r²SCAN on r²SCAN+rVV10 geometries run on hydroxylated monoclinic HfO₂ (001) facet with 7.6 μ-OH groups per nm², adsorbed product of the step O-H* + O-MoO2Cl* → (O)2MoO2* + HCl (earlier: MoO2Cl2 binds at O-H and loses Cl as HCl), areal coverage of 0.95 per square nanometer (remark: the product may have lower forms) finished: shift of the vacuum level by the adsorbate (relative to the adsorbate-free surface) = 0.62 eV
DD-r²SCAN run on HfSiO₄ (I4₁/amd, no. 141), N(O) defect, total spin moment of 0 μB in the +5 charge state and 1 μB in the +4 charge state, with a metastable structure in the +4 charge state (remark: it has rearranged away from the named sites; the same atoms are lower as another defect; an unsure charge correction) finished: mass-weighted displacement ΔQ between the charge states (+5/+4) = 10.17 amu^½ Å, largest displacement of an atom between the charge states (+5/+4) = 1.31 Å
RPBE//rev-vdW-DF2 run on adsorbed WBr₅ on tetragonal WSi₂(112) (Si termination, 6.4 Cl/nm² preadsorbed), surface cell area 1.24 nm² (remark: the same calculation in rev-vdW-DF2 missed its lab check on clean surfaces; the surface itself rearranges; the layer rearranges into a higher form than its reference, and a lower one may exist; the layer has a lower arrangement that the search missed; may include a further rebuilding of the surface; it binds differently on the clean surface) finished: change in adsorption energy from the clean surface (positive if weaker) = 2.71 eV
transition-state theory with Eckart tunneling on PBE0-D3(BJ)//ωB97X-D3(BJ) run on homogeneous gas reaction MoOCl₃ + SiH₂Cl₂ → Mo(SiH₂ClO)Cl₄ (addition route) (remark: not checked against measurements; may be far slower at low pressure) finished: log10 of the rate constant in cm³ molecule⁻¹ s⁻¹ (100 °C, high-pressure limit) = -23.0, log10 of the rate constant in cm³ molecule⁻¹ s⁻¹ (200 °C, high-pressure limit) = -21.5, log10 of the rate constant in cm³ molecule⁻¹ s⁻¹ (300 °C, high-pressure limit) = -20.5, log10 of the rate constant in cm³ molecule⁻¹ s⁻¹ (400 °C, high-pressure limit) = -19.7
ωB97M-V/SMD//B3LYP-D4 run on the aqueous oxidation of the Ga-Sb bond of Ga(OH)2(H2O)-SbH2 (a cluster model of GaSb) by Br2, 3 further explicit waters, etchant at 1 mol/L, multistep oxidation (remark: this method missed its lab check; includes the metal's uptake of water; the metal may hold too few waters) finished: electronic energy of the first intermediate relative to the separated reactants (with the bond whole and no new group other than water on the metal after the oxidant has split) = -251.2 kJ/mol, electronic energy of the second intermediate relative to the separated reactants (with the bond whole and no new group other than water on the metal after the oxidant has split) = -279.3 kJ/mol, electronic energy of the third transition state relative to the separated reactants (Ga-Sb breaks) = -283.1 kJ/mol, electronic energy of the product complex relative to the separated reactants = -348.3 kJ/mol
r²SCAN on a learned potential's geometries run on single F atom inserted into amorphous Ir₄₅Ta₅₅, results from individual cells averaged (remark: a learned potential made the glass; too high, as those sites weren't relaxed in DFT) finished: median energy of its other sites above the most stable = 1.96 eV
RPBE run on O vacancy near the interface of SiO₂ on both polar faces of 4H-SiC, 5.6 Å into the amorphous SiO2 from interface 2, the C face, (000-1), of 4H-SiC against SiO2, total charge 0, reaction: Si-Si + a free H atom → Si• + H-Si, or a bridge of H (remark: one path at one site in one model; not checked against measurements) finished: forward barrier = 0.24 eV, reverse barrier = 1.05 eV, reaction energy (final less initial state) = -0.81 eV
r²SCAN + T-matrix run on zinc-blende InAs (F-43m), vacancy on As's site, charge +3 (remark: not checked against measurements; the defect's scattering is probably a little low; a charged defect's resonance can depend on the cell's size; the host's gap nearly or wholly closes in this functional; a lower structure may have been missed; this charge state may not be the stable one) finished: lowest resonant phonon-scattering frequency (sharp or broad, from the scattering phase shifts) = 1.5 THz
LAK on r²SCAN geometries run on Zn2SnO4 (P4122) with Al on 6.25% of the Zn sites (1.5×10²¹ cm⁻³), periodic array of neutral dopants, site beside 6 O, at the undoped r2SCAN lattice, site symmetry 2, no spin-orbit coupling (remark: not checked against measurements) finished: shift on doping of the lowest level into which the valence band edge splits = -0.463 eV, spectral weight of the lowest level into which the valence band edge splits = 12 %, shift on doping of the second-lowest level into which the valence band edge splits = -0.053 eV, spectral weight of the second-lowest level into which the valence band edge splits = 45 %, shift on doping of the third-lowest level into which the valence band edge splits = 0.036 eV, spectral weight of the third-lowest level into which the valence band edge splits = 29 %
DFT-r2SCAN run on ceria (CeO₂) (Fm3̄m, no. 225), Sc(Ce) defect, μ_tot(q = +2) = 3 μB, μ_tot(q = +1) = 2 μB (remark: the same atoms are lower as another defect; such values missed their lab check) finished: effective phonon energy (charge +2, along the +2/+1 configuration coordinate) = 26 meV, relaxation energy (charge +1, from the geometry of charge +2) = 1.03 eV, Huang Rhys factor (charge +1, from the geometry of charge +2) = 29, effective phonon energy (charge +1, along the +2/+1 configuration coordinate) = 31 meV
rev-vdW-DF2 with HSE06 band edges run on fluorite CaF₂, Re(Ca) defect, atoms exchanged with reservoirs of the pure elements (remark: not checked against measurements) finished: formation energy with Fermi level in mid gap = 9.91 eV, most stable charge with Fermi level in mid gap = 1 e
r²SCAN on HSE06 geometries run on β-Si3N4 (P63/m), Ge on Si's site next to Ge on Si's site, charge -1, spin 1/2, about C1 symmetry, nucleus: N with 2 Si at 1.65 to 1.68 Å and 1 Ge at 1.91 Å, 1.91 Å from the atom with the most spin (remark: this charge is never the stable one; in a test radical the isotropic part was over 25% off the all-electron value) finished: isotropic ¹⁴N hyperfine coupling a = 90.1 MHz, axial ¹⁴N hyperfine coupling b (A∥ = a + 2b) = 7.24 MHz
PBEsol on HSE06 geometries run on cubic InP (F4̄3m, no. 216), (P(In) + P(In)) complex, charge -1, spin 1/2, about C1 symmetry, nucleus: In with 4 P at 2.55 to 2.57 Å, 3.74 Å from the atom with the most spin (remark: this charge is never the stable one) finished: net spin on the atom (in its Voronoi cell) = 0.026 electrons
PBEsol on r²SCAN geometries run on a-HfO₂ and a-SiO₂ between two TiN(001) electrodes (+1.7 O/nm²), N vacancy (4.2 Å into the electrode from the electrode's outer plane against the amorphous HfO2; nearest its centre are Ti at 2.1 Å, Ti at 2.1 Å and Ti at 2.2 Å) in a stack (remark: atoms' shifts narrowly missed their lab check; one small model of the interface; the stack has a lower, rebuilt form) finished: initial-state Ti 2p binding-energy shift caused by the defect (mean over 2 atoms 2.1 Å from the defect's centre) = -0.29 eV, initial-state Ti 2p binding-energy shift caused by the defect (mean over 4 atoms 2.2 Å from the defect's centre) = -0.33 eV, initial-state N 1s binding-energy shift caused by the defect (mean over 10 atoms 3.0 Å from the defect's centre, the lower in value of 2 sorts there) = 0.03 eV, initial-state N 1s binding-energy shift caused by the defect (one atom 3.0 Å from the defect's centre, the higher in value of 2 sorts there) = 0.08 eV
binary-encounter-Bethe (BEB) theory on G0W0 levels//ωB97X-D3(BJ) run on gaseous Ta(NtBu)(OH), name: (tert-butylimido)(hydroxo)tantalum (remark: not checked against measurements; spin-contaminated) finished: peak total electron-impact ionization cross section = 22.2 Å², electron energy at the peak of the ionization cross section = 70 eV
ωB97M-V//ωB97X-D3(BJ) run on gas-phase reaction Ru(dmpd)2 + SiH(NH2)3 → RuH(dmpd) + Si(NH2)3(CH(C(CH2)(CH3))2), second reactant: a molecular model of a hydride on nitride; surface modeled: silicon nitride; dmpd: 2,4-dimethylpentadienyl (remark: not checked against measurements) finished: reaction enthalpy at 298 K = 235.2 kJ/mol, Gibbs energy of reaction at 100 °C and 1 bar = 215.0 kJ/mol, Gibbs energy of reaction at 200 °C and 1 bar = 210.3 kJ/mol, Gibbs energy of reaction at 300 °C and 1 bar = 205.7 kJ/mol, Gibbs energy of reaction at 400 °C and 1 bar = 201.2 kJ/mol
LAK on r²SCAN geometries run on In2O3 (Ia-3) with Ge on 1.56% of the In sites (4.8×10²⁰ cm⁻³), periodic array of neutral dopants, site beside 6 O, at the undoped r2SCAN lattice, site symmetry -3, no spin-orbit coupling (remark: the same calculation in HSE06 missed its lab check; another form is close in energy, and other methods may prefer it) finished: computed change in the band gap on doping (between the host-like band edges) = -0.052 eV
r²SCAN+rVV10 run on BaF₂ in its bulk form (Fm-3m), etch reaction BaF2(s) + 2 CH3OH(g) → Ba(OCH3)2(g) + 2 HF(g) finished: overall reaction energy per atom removed = 5.56 eV
optB86b-vdW on r²SCAN geometries run on NbB₂ (P6/mmm, no. 191), Rhᵢ defect (remark: not checked against measurements; it pushes an atom of B off its site) finished: solution energy (against bulk Rh) = 5.93 eV
r²SCAN-D4//ωB97X-D3(BJ) run on the reactant complex of the gas-phase ligand exchange Mo(CH3)F5 + Al(CH3)3 → Mo(CH3)2F4 + Al(CH3)2F, singlet (remark: not checked against measurements) finished: enthalpy at 298 K relative to the separated reactants = -46.5 kJ/mol
binary-encounter-Bethe (BEB) theory on G0W0 levels//ωB97X-D3(BJ) run on gaseous IrCl4, name: iridium tetrachloride (remark: not checked against measurements) finished: total electron-impact ionization cross section at 100 eV = 18.5 Å², total electron-impact ionization cross section at 200 eV = 14.5 Å², total electron-impact ionization cross section at 500 eV = 8.38 Å², total electron-impact ionization cross section at 1000 eV = 5.05 Å²
r²SCAN+rVV10//rev-vdW-DF2 run on C₂H₆(ads) → C₂H₅(ads) + H(ads) on the Ir(100) surface (remark: the same calculation in rev-vdW-DF2 missed its lab check) finished: activation barrier from the adsorbed reactant = 0.23 eV, energy of the transition state relative to the gas-phase reactant = -0.17 eV
DFT-r2SCAN run on In-Ga-Zn oxide (amorphous, 2:3:1 metal atomic ratio), Ga atom (with a share of the trapped electrons; neighbours O at 1.85, 1.85 and 1.94 Å; nearest metal In at 2.70 Å; 1.68 Å from the defect) at an O vacancy with one H 2.5 Å away (charge -1; as H on metal; the missing O was bonded to 2 In, 1 Ga and 1 Zn; the metals nearest to the vacant site are In at 1.6 Å, Ga at 1.7 Å, Zn at 2.3 Å, In at 2.6 Å and In at 3.5 Å) (remark: not checked against measurements; a learned potential made the glass; metals trap two of the electrons, and in HSE06 such forms are almost never as stable as charge +1; without the cell's charged background, about 0.2 eV higher per unit of positive charge; with the core hole its sign may differ) finished: initial-state Ga 1s binding-energy shift (relative to its element's mean in the defect-free film) = -0.24 eV, initial-state Ga 1s binding-energy shift (relative to the same atom without the defect) = -0.07 eV
HISS run on C (Fd3̄m, no. 227), Au(C) defect, μ_tot(q = 0) = 3 μB, μ_tot(q = -1) = 2 μB (remark: this method missed its lab check) finished: transition level above valence band (0/-1) = 3.86 eV, transition level below conduction band (0/-1) = 2.16 eV